Simulation summary

* amorphous In-Ga-Zn oxide (In:Ga:Zn = 3:1:1), O atom (bonded to 3 In and 1 Zn; 3.71 Å from the defect) at an O vacancy (charge +2; the missing O was bonded to 4 In; nearest metals In at 2.2 Å, In at 2.5 Å, In at 2.6 Å, In at 2.7 Å and In at 3.1 Å): DFT (r2SCAN) (remark: not checked against measurements; a learned potential made the glass; without the cell's charged background, about 0.2 eV higher per unit of positive charge; with the core hole its sign may differ) initial-state O 1s core-level binding energy shift relative to the O average in the defect-free film 0.72 eV, O 1s binding energy shift in the initial-state approximation, relative to the same atom without the defect 0.15 eV
* amorphous Ga-Zn-O with Ga:Zn = 5:1, O atom (neighbours Ga at 1.84 Å (which has 4 O), Ga at 1.93 Å (5 O), Zn at 1.97 Å (4 O)), pristine structure from quench run 4: DFT (r2SCAN) (remark: not checked against measurements; a learned potential made the glass) initial-state O 1s core-level binding energy shift relative to the O average in the defect-free film -0.25 eV
* amorphous Ga-Zn oxide (Ga:Zn = 1:5), O atom (bonded to 4 Zn; 3.03 Å from the defect) at an O vacancy (charge 0; the missing O was bonded to 1 Ga and 3 Zn; nearest metals Zn at 1.5 Å, Zn at 1.6 Å, Zn at 1.6 Å, Ga at 2.6 Å and Zn at 3.2 Å): DFT (r2SCAN) (remark: not checked against measurements; a learned potential made the glass; with the core hole its sign may differ) initial-state O 1s core-level binding energy shift relative to the O average in the defect-free film -0.29 eV, O 1s binding energy shift in the initial-state approximation, relative to the same atom without the defect -0.11 eV
* amorphous In-Ga-O with In:Ga = 1:5, O atom (neighbours Ga at 1.89 Å (which has 4 O), Ga at 1.92 Å (4 O), Ga at 1.96 Å (4 O); H at 2.20 Å; 1.86 Å from the defect) at an O vacancy holding one H (charge +1; as H on metal; the missing O was bonded to 3 Ga; nearest metals Ga at 1.8 Å, Ga at 1.9 Å, Ga at 2.2 Å, Ga at 3.6 Å and Ga at 3.8 Å): DFT (r2SCAN) (remark: not checked against measurements; a learned potential made the glass; without the cell's charged background, about 0.2 eV higher per unit of positive charge; with the core hole its sign may differ) initial-state O 1s core-level binding energy shift relative to the O average in the defect-free film 0.41 eV, O 1s binding energy shift in the initial-state approximation, relative to the same atom without the defect 1.06 eV